Computed values

the aqueous cleavage of the Si-O bond of Si(OSiH3)2(OH)-OSiH3 (a cluster model of SiO2) by H3PO4 with H3O⁺, 3 further explicit waters, etchant at 1 mol/L, its parts already together, associative path | ωB97M-V/SMD//B3LYP-D4 (remark: this method missed its lab check; the change with temperature is unreliable) | ΔG‡(80 °C, largest rise from reactants or any earlier minimum) 92.2 kJ mol⁻¹ | base-10 logarithm of the per-bond Eyring rate in s⁻¹ at 80 °C and a pre-associated etchant concentration of 1 mol L⁻¹ -0.8 | base-10 logarithm of the per-bond Eyring rate in s⁻¹ at 160 °C and a pre-associated etchant concentration of 1 mol L⁻¹ -0.5
the aqueous oxidation of the Ge-Si bond of GeH(SiH3)2-SiH3 (a cluster model of SiGe) by H2O2 with F⁻, 3 further explicit waters, etchant at 1 mol/L, its parts already together, multistep oxidation | ωB97M-V/SMD//B3LYP-D4 (remark: this method missed its lab check; the change with temperature is unreliable; ωB97M-V's barriers for Ge and SiGe are far above those from measured etch rates) | ΔG‡(80 °C, largest rise from reactants or any earlier minimum) 100.2 kJ mol⁻¹ | base-10 logarithm of the per-bond Eyring rate in s⁻¹ at 80 °C and a pre-associated etchant concentration of 1 mol L⁻¹ -2.0
HF attack on a Si(OH)2F-OSi(OH)3 cluster representing SiO2 with Si–O bond rupture in aqueous medium, 4 additional explicit H₂O, etchant at 1 mol L⁻¹, associative reaction path | ωB97M-V/SMD//B3LYP-D4 (remark: this method missed its lab check; the change with temperature is unreliable) | ΔG‡(80 °C, largest rise from reactants or any earlier minimum) 52.1 kJ mol⁻¹ | common logarithm of the transition-state theory (TST) rate per bond per second in 1 molar etchant at 80 °C 5.2
aqueous cleavage of the Zn-O bond of Zn(OH)(H2O)2-OZn(OH)(H2O)2 (a cluster model of an oxide of In, Ga, Zn or Sn, such as IGZO or ITO) by HF with H3O⁺, route starting with metal binding of the new group, in 1 M pre-associated etchant with 3 extra explicit solvent waters | ωB97M-V/SMD//B3LYP-D4 (remark: this method missed its lab check; the change with temperature is unreliable; the metal has fewer neighbors than in many solids, so may react far more easily than its film; the metal may hold too few waters; ωB97M-V's barriers on metals are below measured ones; forms with a further bridge, which can be much lower, were left out) | ΔG‡(80 °C, largest rise from reactants or any earlier minimum) 33.9 kJ mol⁻¹ | base-10 logarithm of the per-bond Eyring rate in s⁻¹ at 80 °C and a pre-associated etchant concentration of 1 mol L⁻¹ 7.8
silicon nitride wet-etch step in which water, aided by NH3, cleaves the Si-N bond of the model cluster Si(NHSiH3)(NH2)2-NHSiH3 in aqueous solution, 3 additional explicit H₂O, etchant at 1 mol L⁻¹, associative reaction path | ωB97M-V/SMD//B3LYP-D4 (remark: this method missed its lab check; the change with temperature is unreliable; ωB97M-V's Si-N barriers are far below those from measured etch rates) | ΔG‡(80 °C, largest rise from reactants or any earlier minimum) 81.8 kJ mol⁻¹ | common logarithm of the transition-state theory (TST) rate per bond per second in 1 molar etchant at 80 °C 0.8
acid hydrolysis of the Si-C bond of SiF3-CH2NH2 by H3O⁺ in water (cluster model of an as-deposited or plasma-treated low-k film), 3 additional explicit H₂O, etchant at 1 mol L⁻¹, associative reaction path | ωB97M-V/SMD//B3LYP-D4 (remark: this method missed its lab check; the change with temperature is unreliable) | free energy of activation ΔG_act (80 °C, max. rise from reactants or any prior minimum, even off-path) 125.6 kJ mol⁻¹ | common logarithm of the transition-state theory (TST) rate per bond per second in 1 molar etchant at 80 °C -5.7 | free energy of activation ΔG_act (160 °C, max. rise from reactants or any prior minimum, even off-path) 127.3 kJ mol⁻¹ | common logarithm of the transition-state theory (TST) rate per bond per second in 1 molar etchant at 160 °C -2.4
water attack on cluster-modeled SiO2 (Si(OH)2F-OSiH3) with Si-O bond rupture in aqueous solution, associative pathway in pure water, 4 extra explicit H2O | ωB97M-V/SMD//B3LYP-D4 (remark: this method missed its lab check; the change with temperature is unreliable) | ΔG‡(80 °C, largest rise from reactants or any earlier minimum) 67.3 kJ mol⁻¹ | decadic logarithm of the Eyring–Polanyi rate per bond in s⁻¹ at 80 °C in neat water 2.9 | ΔG‡(160 °C, largest rise from reactants or any earlier minimum) 84.7 kJ mol⁻¹ | decadic logarithm of the Eyring–Polanyi rate per bond in s⁻¹ at 160 °C in neat water 2.7
aqueous F⁻ attack on cluster-modeled low-k organosilicate (Si(CH3)2(OH)-OSi(OH)3) with Si-O bond rupture, 3 additional explicit H₂O, etchant at 1 mol L⁻¹, associative reaction path | ωB97M-V/SMD//B3LYP-D4 (remark: this method missed its lab check; the change with temperature is unreliable) | ΔG‡(80 °C, largest rise from reactants or any earlier minimum) 82.8 kJ mol⁻¹ | common logarithm of the transition-state theory (TST) rate per bond per second in 1 molar etchant at 80 °C 0.6
solution-phase oxidation by HO2⁻ of the Si–Si linkage in Si(OH)3–SiH2F (a cluster mimicking silicon, with water as solvent), 3 more waters included explicitly, 1 mol dm⁻³ etchant, oxidation proceeds stepwise | ωB97M-V/SMD//B3LYP-D4 (remark: this method missed its lab check; the change with temperature is unreliable) | ΔG‡(80 °C, largest rise from reactants or any earlier minimum) 33.3 kJ mol⁻¹ | common logarithm of the transition-state theory (TST) rate per bond per second in 1 molar etchant at 80 °C 7.9
H3PO4-assisted hydrolysis of the Si–Si bond in the silicon cluster model SiH2F-SiH3 in aqueous solution, 3 additional explicit H₂O, etchant at 1 mol L⁻¹, associative reaction path | ωB97M-V/SMD//B3LYP-D4 (remark: this method missed its lab check; the change with temperature is unreliable; the vibrations don't confirm a saddle) | ΔG‡(80 °C, largest rise from reactants or any earlier minimum) 113.7 kJ mol⁻¹ | common logarithm of the transition-state theory (TST) rate per bond per second in 1 molar etchant at 80 °C -3.9 | ΔG‡(160 °C, largest rise from reactants or any earlier minimum) 128.3 kJ mol⁻¹ | common logarithm of the transition-state theory (TST) rate per bond per second in 1 molar etchant at 160 °C -2.5
O-O-bond-conserving cleavage of the Si-N bond of Si(NHSiH3)(NH2)2-NH2 by anionic HO2⁻ in water (cluster model of silicon nitride), 3 additional explicit H₂O, etchant at 1 mol L⁻¹, associative reaction path | ωB97M-V/SMD//B3LYP-D4 (remark: this method missed its lab check; the change with temperature is unreliable; ωB97M-V's Si-N barriers are far below those from measured etch rates) | ΔG‡(80 °C, largest rise from reactants or any earlier minimum) 49.3 kJ mol⁻¹ | common logarithm of the transition-state theory (TST) rate per bond per second in 1 molar etchant at 80 °C 5.6
the aqueous oxidation of the Ge-Ge bond of GeH3-GeH3 (a cluster model of germanium) by H2O2 with HCl, 3 further explicit waters, etchant at 1 mol/L, its parts already together, one-step oxidation | ωB97M-V/SMD//B3LYP-D4 (remark: this method missed its lab check; the change with temperature is unreliable; probably too high, as this functional overestimates saddles with a long O-O bond; ωB97M-V's barriers for Ge and SiGe are far above those from measured etch rates) | ΔG‡(80 °C, largest rise from reactants or any earlier minimum) 161.3 kJ mol⁻¹ | base-10 logarithm of the per-bond Eyring rate in s⁻¹ at 80 °C and a pre-associated etchant concentration of 1 mol L⁻¹ -11.0